Within DFT-HSE06, the (001) intermetallic Ta2WMo8 surface in C2/m, monoclinic (slab thickness = 20.5 Å) (remark: doubtful: it includes the strain energy of another functional's geometry) is found to have a surface energy per unit area of 3.67 J/m².
The (10-11) surface plane of MgNi6Ge6 (magnesium nickel germanide) in P6/mmm, hexagonal (slab thickness = 11.4 Å) was studied in PET-OMat-S (machine-learned potential), where its surface energy per unit area equals 0.97 J/m².
Within HSE12, the (10-11) intermetallic Ta7V6 surface in R-3m, rhombohedral (slab thickness = 8.6 Å) (remark: doubtful: it includes the strain energy of another functional's geometry) is found to have a surface energy per unit area of 2.96 J/m².
Within BEEF-vdW, the (001) surface plane of La2CrO6 (lanthanum chromium oxide) in C2/c, monoclinic (slab thickness = 12.0 Å) (remark: doubtful: it includes the strain energy of another functional's geometry) is found to have a surface energy per unit area of 0.64 J/m².
Within vdW-DF-cx, the (100) surface of MgLaRhSi2 in I-4m2 (4.1 Å film) (remark: doubtful: it includes the strain energy of another functional's geometry) is found to have a surface energy per unit area of 1.55 J/m².
the (010) intermetallic Ru2Co2NiAl5 surface in Amm2, orthorhombic (slab thickness = 8.1 Å) was studied in HSE12s (remark: doubtful: it includes the strain energy of another functional's geometry), where its surface energy per unit area equals 1.92 J/m².
The (100) surface of Pt2Pd2Ni5 in C2/m (15.6 Å film) was studied in MACE-MPA-0 (machine-learned potential), where its surface energy per unit area equals 2.01 J/m².
Within HISS, the (110) intermetallic MgScZnIn surface in F-43m, cubic (slab thickness = 16.8 Å) (remark: doubtful: it includes the strain energy of another functional's geometry) is found to have a surface energy per unit area of 0.93 J/m².
The (100) surface plane of LiFeCl4 (lithium iron chloride) in I-4, tetragonal (slab thickness = 8.4 Å) was studied in DFT-PBEsol, where its surface energy per unit area equals 0.07 J/m².
Within PBEsol+D3, the (100) ordered AlP0.4As0.2Sb0.4 surface in Imm2, orthorhombic (slab thickness = 8.2 Å) (remark: doubtful: it includes the strain energy of another functional's geometry) is found to have a surface energy per unit area of 0.91 J/m².
Within DFT (LDA), the (100) ordered In0.8Al0.2P0.2As0.8 surface in I-4m2, tetragonal (slab thickness = 6.3 Å) (remark: doubtful: it includes the strain energy of another functional's geometry) is found to have a surface energy per unit area of 0.75 J/m².
Within DFT-r2SCAN, the (100) intermetallic V8Mo surface in I4/mmm, tetragonal (slab thickness = 8.9 Å) is found to have a surface energy per unit area of 2.72 J/m².
Within r2SCAN+D3(BJ)-ATM+SOC, the (100) surface plane of TaNbWSi6 (tantalum niobium tungsten silicide) in Fmm2, orthorhombic (slab thickness = 9.2 Å) (remark: doubtful: it includes the strain energy of another functional's geometry) is found to have a surface energy per unit area of 2.43 J/m².
Within DFT-HSE06, the (10-10) surface plane of Y6RuSb2 (yttrium ruthenium antimonide) in P-62m, hexagonal (slab thickness = 21.1 Å) (remark: doubtful: it includes the strain energy of another functional's geometry) is found to have a surface energy per unit area of 0.79 J/m².
Within DFT (LDA), the (0001) intermetallic Ti3W4 surface in R-3m, rhombohedral (slab thickness = 19.0 Å) (remark: doubtful: it includes the strain energy of another functional's geometry) is found to have a surface energy per unit area of 3.38 J/m².
Within DFT-HSE06, the (0001) Fe surface in R-3m, rhombohedral (slab thickness = 3.9 Å) (remark: doubtful: it includes the strain energy of another functional's geometry) is found to have a surface energy per unit area of 3.04 J/m². When Fe (δ, Im-3m) is measured, the mean surface energy is 1.91 J/m² (at melting point, in argon, zero creep).
Within DFT-HSE06, the (010) intermetallic TiCo surface in Pnma, orthorhombic (slab thickness = 10.2 Å) (remark: doubtful: it includes the strain energy of another functional's geometry) is found to have a surface energy per unit area of 2.44 J/m².
Within r2SCAN+D3(BJ), the (11-20) surface plane of VB3 (vanadium boride) in R-3m, rhombohedral (slab thickness = 5.8 Å) is found to have a surface energy per unit area of 3.76 J/m².
the (010) Cs2Pb2STe2 surface in C2/m, monoclinic (slab thickness = 7.9 Å) was studied in DFT-r2SCAN, where its surface energy per unit area equals 0.18 J/m².
The (11-20) surface of Bi2AsS in R-3m (4.0 Å film) was studied in DFT-r2SCAN, where its surface energy per unit area equals 0.22 J/m².
Within SCAN+rVV10, the (100) surface plane of YSc2ZrSb2 (yttrium scandium zirconium antimonide) in I4mm, tetragonal (slab thickness = 4.2 Å) (remark: doubtful: it includes the strain energy of another functional's geometry) is found to have a surface energy per unit area of 1.39 J/m².
the (11-20) intermetallic Sc2AuGa3 surface in P3m1, trigonal (slab thickness = 6.5 Å) was studied in r2SCAN+SOC (remark: doubtful: it includes the strain energy of another functional's geometry), where its surface energy per unit area equals 1.48 J/m².
the (100) intermetallic Mg3PdCu surface in Cmcm, orthorhombic (slab thickness = 8.9 Å) was studied in DFT-PBEsol, where its surface energy per unit area equals 1.08 J/m².
Within DFT (LDA), the (001) surface plane of InSnI3 (indium tin iodide) in C2/m, monoclinic (slab thickness = 11.6 Å) (remark: doubtful: it includes the strain energy of another functional's geometry) is found to have a surface energy per unit area of 0.12 J/m².
the (110) intermetallic Y5CuGa4 surface in P4/mmm, tetragonal (slab thickness = 9.8 Å) was studied in HISS (remark: doubtful: it includes the strain energy of another functional's geometry), where its surface energy per unit area equals 1.07 J/m².
Within DFT-PBEsol, the (110) intermetallic W8Cr surface in I4/mmm, tetragonal (slab thickness = 13.2 Å) is found to have a surface energy per unit area of 3.50 J/m².
Within rMS-RPBEl, the (110) surface of Zn2OS in I-42d (7.0 Å film) (remark: doubtful: it includes the strain energy of another functional's geometry) is found to have a surface energy per unit area of 0.45 J/m².
The (010) surface plane of CaNi2P4 (calcium nickel phosphide) in Fddd, orthorhombic (slab thickness = 11.5 Å) was studied in SevenNet-l3i5 (machine-learned potential), where its surface energy per unit area equals 0.64 J/m².
the (110) zinc-blende BP surface (slab thickness = 19.2 Å) was studied in DFT-PBEsol, where its surface energy per unit area equals 2.21 J/m².
The (10-11) surface of VW8Mo4 in R-3m (3.8 Å film) was studied in DFT-HSE06 (remark: doubtful: it includes the strain energy of another functional's geometry), where its surface energy per unit area equals 3.74 J/m².
Within PET-MAD-S 1.6 (machine-learned potential), the (100) surface of Pb4CdS3Se2 in I4mm (8.4 Å film) is found to have a surface energy per unit area of 0.24 J/m².
Within MEAM (force field), the (001) intermetallic Fe3Co2Ni7 surface in C2, monoclinic (slab thickness = 18.1 Å) is found to have a surface energy per unit area of 1.92 J/m².